Calculations on the aqueous equilibrium [Al(H2O)6]³⁺ + CHO2⁻ ⇌ [Al(CHO2)(H2O)5]²⁺ + H2O (ligand, in any protonation state: formate) with ωB97M-V/SMD//B3LYP-D4 with no outer waters (remark: this method missed its lab check; the method's mean absolute error on like measurements is 8.1 log units) yield a log10 K_assoc at T = 25 °C of 11.4 and a Δ_rG° at 25 °C of -65.2 kJ mol⁻¹.

With ωB97M-V/SMD//B3LYP-D4 with no outer waters, we obtain for the aqueous equilibrium [In(C6H4O2)(H2O)4]⁺ + C6H4O2²⁻ ⇌ [In(C6H4O2)2(H2O)2]⁻ + 2 H2O (ligand, in any protonation state: catecholate) (remark: this method missed its lab check; the method's mean absolute error on like measurements is 8.1 log units) a log10 K_assoc at T = 25 °C of 30.0 and a Δ_rG° at 25 °C of -171.3 kJ mol⁻¹.

With PBE0-D3(BJ)/SMD//B3LYP-D4 with 12 explicit outer waters, we obtain for [Cr(H2O)6]^3+ + C2O4^2- = [Cr(C2O4)(H2O)4]^+ + 2 H2O (aqueous) (ligand, in any protonation state: oxalate) (remark: the same calculation in ωB97M-V/SMD missed its lab check; the method's mean absolute error on like measurements is 2.2 log units) a log10 K_assoc at T = 25 °C of 12.0.

With LC-ωPBE-D3(BJ)/SMD//B3LYP-D4 with no outer waters, we obtain for [Fe(H2O)6]^3+ + C3H5NO2S^2- = [Fe(C3H5NO2S)(H2O)3]^+ + 3 H2O (aqueous) (ligand, in any protonation state: L-cysteinate) (remark: the same calculation in ωB97M-V/SMD missed its lab check; the method's mean absolute error on like measurements is 8.8 log units; a ligand is largely a radical, so the oxidation state is only formal) a log10 K_assoc at T = 25 °C of 49.6.

Calculations on the displacement of 2 H2O from aqueous [In(H2O)6]³⁺ by one C2H8N2 to form [In(C2H8N2)(H2O)4]³⁺ (ligand, in any protonation state: ethylenediamine) with r2SCAN-D4/SMD//B3LYP-D4 with 12 explicit outer waters (remark: the same calculation in ωB97M-V/SMD missed its lab check; the method's mean absolute error on like measurements is 1.9 log units; a structure keeps a stray imaginary mode) yield a log10 K_assoc at T = 25 °C of 11.6.

With r2SCAN-D4/SMD//B3LYP-D4 with 12 explicit outer waters, we obtain for the aqueous equilibrium [Cu(H2O)6]²⁺ + C2H4N4 ⇌ [Cu(C2H4N4)(H2O)5]²⁺ + H2O (ligand, in any protonation state: 3-amino-1,2,4-triazole) (remark: the same calculation in ωB97M-V/SMD missed its lab check; the method's mean absolute error on like measurements is 1.9 log units) a log10 K_assoc at T = 25 °C of 5.0.

With ωB97M-V/SMD//B3LYP-D4 with no outer waters, we obtain for the aqueous equilibrium [Fe(H2O)6]³⁺ + H3SiO4⁻ ⇌ [Fe(H3SiO4)(H2O)5]²⁺ + H2O (ligand, in any protonation state: silicate) (remark: this method missed its lab check; the method's mean absolute error on like measurements is 8.1 log units) a log10 K_assoc at T = 25 °C of 23.1 and a Δ_rG° at 25 °C of -131.9 kJ mol⁻¹.

Calculations on the aqueous equilibrium [Cu(H2O)6]²⁺ + C4H4NO2⁻ ⇌ [Cu(C4H4NO2)(H2O)4]⁺ + 2 H2O (ligand, in any protonation state: succinimidate) with r2SCAN-D4/SMD//B3LYP-D4 with no outer waters (remark: the same calculation in ωB97M-V/SMD missed its lab check; the method's mean absolute error on like measurements is 8.8 log units) yield a log10 K_assoc at T = 25 °C of 15.7.

Calculations on [La(H2O)9]^3+ + C2H6O7P2^2- = [La(C2H6O7P2)(H2O)6]^+ + 3 H2O (aqueous) (ligand, in any protonation state: 1-hydroxyethane-1,1-diphosphonate) with ωB97M-V/SMD//B3LYP-D4 with 12 explicit outer waters (remark: this method missed its lab check; the method's mean absolute error on like measurements is 1.8 log units) yield a log10 K_assoc at T = 25 °C of 8.6 and a Δ_rG° at 25 °C of -49.1 kJ mol⁻¹.

Calculations on the conversion of [Hg(NH3)(H2O)5]²⁺ to [Hg(NH3)2(H2O)3]²⁺ in water with uptake of one NH3 and loss of 2 H2O with ωB97M-V/C-PCM//B3LYP-D4 with no outer waters (remark: the same calculation in ωB97M-V/SMD missed its lab check) yield a log10 K_assoc at T = 25 °C of 11.0.

With PBE0-D3(BJ)/SMD//B3LYP-D4 with no outer waters, we obtain for C2H3N3 binding to [Ni(H2O)6]²⁺ in water (giving [Ni(C2H3N3)(H2O)5]²⁺ + H2O) (ligand, in any protonation state: 1,2,4-triazole) (remark: the same calculation in ωB97M-V/SMD missed its lab check; the method's mean absolute error on like measurements is 8.8 log units) a log10 K_assoc at T = 25 °C of 2.3.

Calculations on [In(H2O)6]³⁺(aq) + C3H4N2(aq) ⇌ [In(C3H4N2)(H2O)5]³⁺(aq) + H2O (ligand, in any protonation state: pyrazole) with ωB97M-V/SMD//B3LYP-D4 with no outer waters (remark: this method missed its lab check; the method's mean absolute error on like measurements is 8.1 log units; a structure keeps a stray imaginary mode) yield a log10 K_assoc at T = 25 °C of 3.0 and a Δ_rG° at 25 °C of -17.0 kJ mol⁻¹.

With r2SCAN-D4/SMD//B3LYP-D4 with no outer waters, we obtain for the conversion of aqueous [Zn(H2O)6]²⁺ to [Zn(C6H4NO2)(H2O)4]⁺ with uptake of one C6H4NO2⁻ and loss of 2 H2O (ligand, in any protonation state: picolinate) (remark: the same calculation in ωB97M-V/SMD missed its lab check; the method's mean absolute error on like measurements is 8.8 log units) a log10 K_assoc at T = 25 °C of 11.8.

With LC-ωPBE-D3(BJ)/SMD//B3LYP-D4 with no outer waters, we obtain for the aqueous equilibrium [Fe(H2O)6]³⁺ + I⁻ ⇌ [FeI(H2O)5]²⁺ + H2O (remark: the same calculation in ωB97M-V/SMD missed its lab check; the method's mean absolute error on like measurements is 8.8 log units) a log10 K_assoc at T = 25 °C of 8.0.

With ωB97M-V/SMD//B3LYP-D4 with no outer waters, we obtain for the aqueous equilibrium [Y(H2O)8]³⁺ + C2H4O7P2⁴⁻ ⇌ [Y(C2H5O7P2)(OH)(H2O)6]⁻ + H2O (ligand, in any protonation state: 1-hydroxyethane-1,1-diphosphonate) (remark: this method missed its lab check; the method's mean absolute error on like measurements is 8.1 log units) a log10 K_assoc at T = 25 °C of 26.6 and a Δ_rG° at 25 °C of -151.6 kJ mol⁻¹.

Calculations on the aqueous equilibrium [Ag(H2O)5]⁺ + C3H3N2⁻ ⇌ [Ag(C3H4N2)(OH)] + 4 H2O (ligand, in any protonation state: imidazole) with PBE0-D3(BJ)/SMD//B3LYP-D4 with no outer waters (remark: the same calculation in ωB97M-V/SMD missed its lab check; the method's mean absolute error on like measurements is 8.8 log units; a structure keeps a stray imaginary mode) yield a log10 K_assoc at T = 25 °C of 16.9.

With ωB97M-V/C-PCM//B3LYP-D4 with no outer waters, we obtain for the aqueous equilibrium [Cu(H2O)6]²⁺ + C3H3N2⁻ ⇌ [Cu(C3H4N2)(OH)(H2O)3]⁺ + 2 H2O (ligand, in any protonation state: imidazole) (remark: the same calculation in ωB97M-V/SMD missed its lab check) a log10 K_assoc at T = 25 °C of 21.1.

Calculations on the aqueous-phase ligand exchange [In(NO3)(H2O)5]²⁺ + NO3⁻ → [In(NO3)2(H2O)4]⁺ + H2O (ligand, in any protonation state: nitrate) with ωB97M-V/SMD//B3LYP-D4 with 12 explicit outer waters plus a DLPNO-CCSD(T) correction found without them (remark: the same calculation in ωB97M-V/SMD missed its lab check; the method's mean absolute error on like measurements is 2.3 log units) yield a log10 K_assoc at T = 25 °C of 2.6.

Calculations on the aqueous equilibrium [Cu(H2O)6]²⁺ + HPO4²⁻ ⇌ [Cu(HPO4)(H2O)4] + 2 H2O (ligand, in any protonation state: phosphate) with LC-ωPBE-D3(BJ)/SMD//B3LYP-D4 with no outer waters (remark: the same calculation in ωB97M-V/SMD missed its lab check; the method's mean absolute error on like measurements is 8.8 log units) yield a log10 K_assoc at T = 25 °C of 17.7.

Calculations on the formation of [Zn(NH3)6]²⁺ from [Zn(NH3)5]²⁺ and NH3 in water with LC-ωPBE-D3(BJ)/SMD//B3LYP-D4 with no outer waters (remark: the same calculation in ωB97M-V/SMD missed its lab check; the method's mean absolute error on like measurements is 8.8 log units) yield a log10 K_assoc at T = 25 °C of -1.9.

Calculations on [Ga(H2O)6]^3+ + C2H3N4^- <=> [Ga(C2H4N4)(OH)(H2O)4]^2+ + H2O (aqueous) (ligand, in any protonation state: 3-amino-1,2,4-triazole) with PBE0-D3(BJ)/SMD//B3LYP-D4 with 12 explicit outer waters (remark: the same calculation in ωB97M-V/SMD missed its lab check; the method's mean absolute error on like measurements is 2.2 log units) yield a log10 K_assoc at T = 25 °C of 11.9.

With ωB97M-V/C-PCM//B3LYP-D4 with no outer waters, we obtain for the aqueous-phase ligand exchange [Ga(H3SiO4)(H2O)5]²⁺ + H3SiO4⁻ → [Ga(H3SiO4)2(H2O)4]⁺ + H2O (ligand, in any protonation state: silicate) (remark: the same calculation in ωB97M-V/SMD missed its lab check) a log10 K_assoc at T = 25 °C of 26.8.

With PBE0-D3(BJ)/SMD//B3LYP-D4 with no outer waters, we obtain for the aqueous-phase ligand exchange [Zn(H2O)6]²⁺ + CH2N5⁻ → [Zn(CH2N5)(H2O)5]⁺ + H2O (ligand, in any protonation state: 5-aminotetrazolate) (remark: the same calculation in ωB97M-V/SMD missed its lab check; the method's mean absolute error on like measurements is 8.8 log units) a log10 K_assoc at T = 25 °C of 5.8.

With r2SCAN-D4/SMD//B3LYP-D4 with 12 explicit outer waters, we obtain for the anation of aqueous [Mg(H2O)6]²⁺ by F⁻ yielding [MgF(H2O)5]⁺ + H2O (remark: the same calculation in ωB97M-V/SMD missed its lab check; the method's mean absolute error on like measurements is 1.9 log units) a log10 K_assoc at T = 25 °C of 3.5.

Calculations on the formation of [Cu(C3H2O4)2(H2O)]²⁻ from [Cu(C3H2O4)(H2O)3] and C3H2O4²⁻ with release of 2 H2O in aqueous solution (ligand, in any protonation state: malonate) with ωB97M-V/C-PCM//B3LYP-D4 with no outer waters (remark: the same calculation in ωB97M-V/SMD missed its lab check) yield a log10 K_assoc at T = 25 °C of 17.5.

With ωB97M-V/SMD//B3LYP-D4 with 12 explicit outer waters plus a DLPNO-CCSD(T) correction found without them, we obtain for [Cu(H2O)4]⁺(aq) + C2H4NO2⁻(aq) ⇌ [Cu(C2H4NO2)(H2O)](aq) + 3 H2O (ligand, in any protonation state: glycinate) (remark: the same calculation in ωB97M-V/SMD missed its lab check; the method's mean absolute error on like measurements is 2.3 log units) a log10 K_assoc at T = 25 °C of 8.9.

Calculations on the aqueous equilibrium [Ga(H2O)6]³⁺ + C6H4NO2⁻ ⇌ [Ga(C6H4NO2)(H2O)4]²⁺ + 2 H2O (ligand, in any protonation state: picolinate) with ωB97M-V/SMD//B3LYP-D4 with no outer waters (remark: this method missed its lab check; the method's mean absolute error on like measurements is 8.1 log units) yield a log10 K_assoc at T = 25 °C of 19.4 and a Δ_rG° at 25 °C of -110.6 kJ mol⁻¹.

With ωB97M-V/SMD//B3LYP-D4 with no outer waters, we obtain for the conversion of [Ca(H2O)9]²⁺ to [Ca(NH2OH)(H2O)7]²⁺ in water with uptake of one NH2OH and loss of 2 H2O (ligand, in any protonation state: hydroxylamine) (remark: this method missed its lab check; the method's mean absolute error on like measurements is 8.1 log units) a log10 K_assoc at T = 25 °C of 0.5 and a Δ_rG° at 25 °C of -2.9 kJ mol⁻¹.

Calculations on NH2OH binding to [Ni(H2O)6]²⁺ in water (giving [Ni(NH2OH)(H2O)5]²⁺ + H2O) (ligand, in any protonation state: hydroxylamine) with PBE0-D3(BJ)/SMD//B3LYP-D4 with no outer waters (remark: the same calculation in ωB97M-V/SMD missed its lab check; the method's mean absolute error on like measurements is 8.8 log units) yield a log10 K_assoc at T = 25 °C of 3.8.

With ωB97M-V/SMD//B3LYP-D4 with 12 explicit outer waters, we obtain for the aqueous-phase ligand exchange [Ni(H2O)6]²⁺ + NCS⁻ → [Ni(NCS)(H2O)5]⁺ + H2O (ligand, in any protonation state: thiocyanate) (remark: this method missed its lab check; the method's mean absolute error on like measurements is 1.8 log units) a log10 K_assoc at T = 25 °C of 4.0 and a Δ_rG° at 25 °C of -22.9 kJ mol⁻¹.

Calculations on [Fe(H2O)6]^3+ + C2H2O2S^2- = [Fe(C2H2O2S)(H2O)4]^+ + 2 H2O (aqueous) (ligand, in any protonation state: thioglycolate) with r2SCAN-D4/SMD//B3LYP-D4 with no outer waters (remark: the same calculation in ωB97M-V/SMD missed its lab check; the method's mean absolute error on like measurements is 8.8 log units; a ligand is largely a radical, so the oxidation state is only formal) yield a log10 K_assoc at T = 25 °C of 45.6.

With r2SCAN-D4/SMD//B3LYP-D4 with no outer waters, we obtain for the aqueous equilibrium [NbCl5(H2O)] + Cl⁻ ⇌ [NbCl6]⁻ + H2O (remark: the same calculation in ωB97M-V/SMD missed its lab check; the method's mean absolute error on like measurements is 8.8 log units) a log10 K_assoc at T = 25 °C of 11.2.